Computed values

DD-r²SCAN predicts that Os on Al's site in wurtzite AlN (P63mc) (in its lowest form at each charge) (remark: not checked against measurements) has a relaxation volume at charge +1, Fermi level at the top of the valence band of 3.7 Å^3, a relaxation volume at charge +1, Fermi level at the bottom of the conduction band of 10.7 Å^3, a sensitivity of the defect formation energy to biaxial tensile strain in the (001) plane, charge state +1, electron chemical potential at the VBM of -56 meV/% and a formation energy change per unit tensile strain under [100] uniaxial stress, q = +1, EF at the valence band maximum of -20 meV/%.

ωB97M-V//ωB97X-D3(BJ) predicts that the gas-phase dissociative electron attachment e⁻ + NHtBu → (CH3)2CNH + CH3⁻ (parent molecule: tert-butylaminyl radical) (remark: not checked against measurements) has a 0 K thermochemical limit for the reaction of 0.54 eV.

ωB97M-V//r²SCAN+rVV10 predicts that the etch reaction LaCl3(s) + CH4(g) → LaCl2(CH3)(g) + HCl(g) of solid LaCl3 (P63/m) (remark: only r2SCAN+rVV10 has a lab check's verdict) has an overall ΔE per removed atom of 6.53 eV.

r²SCAN predicts that a Ga atom (bonded to 5 O; 3.33 Å from the defect) at interstitial H (charge -1; as H on metal; nearest metals Ga at 1.6 Å, Zn at 1.8 Å, Ga at 3.0 Å, Ga at 3.3 Å and Zn at 3.4 Å) in amorphous In-Ga-Zn oxide (In:Ga:Zn = 1:3:2) (remark: such values missed their lab check; a learned potential made the glass; usually not the lowest form at this charge) has a nuclear quadrupole coupling constant C_Q of ⁷¹Ga of -13.1 MHz and a quadrupolar asymmetry parameter ηQ of 0.73.

r²SCAN on r²SCAN+rVV10 geometries gives a free-standing α-Al2O3(11-20) slab (corundum, R-3c) with 6 cation layers (4 adsorbed H2O per face per 36 Å² surface unit cell, indices based on a 4.8 × 4.8 × 13.0 Å unit cell) (remark: not checked against measurements) an E_rel (refs. bulk R-3c α phase and free H2O, 0 K) of -85.3 meV per cation.

r²SCAN predicts that the point defect S_O in orthorhombic ZrHfO4 (Cmmm) (site 4j, neighbors 2 × Hf + 1 × Zr, mean distance 2.10 Å) has a Q_Bader(S), q = +6 of 2.56 e, a Q_Bader(S), q = +4 of 1.25 e and a Q_Bader(S), q = 0 of -1.19 e.

r²SCAN gives substitutional hydrogen on an oxygen site, H_O, in amorphous indium gallium zinc oxide (In:Ga:Zn = 5:1:3) (+1 charge state, H–In bond lengths 1.89 Å and 2.06 Å, shortest H···O distance 2.80 Å) (remark: a learned potential made the glass; this method's wavenumbers just missed their lab check) a highest harmonic wavenumber of H of 1336 1/cm and a Bader charge of H of -0.46 e.

scalar-relativistic ωB97M-V predicts that the potassium–vanadium neutral-atom pair in isolation (head-on approach along the lowest potential curve found, at the stated c.m. energy) (remark: not checked against measurements) has a classical turning point at 1000 eV of 0.4809 Å and a classical turning point at 3000 eV of 0.3196 Å.